Simulation summary

We ran r2SCAN with semicore states on an In atom (bonded to 5 O at 2.11 to 2.18 Å) in a-InGaZnO₄ at a low density of 5.53 g/cm³ (quenched structure 8, no defects) (remark: such values missed their lab check, which had only other elements; a learned potential made the glass) and found that its quadrupole coupling constant C_Q of ¹¹⁵In is 269 MHz.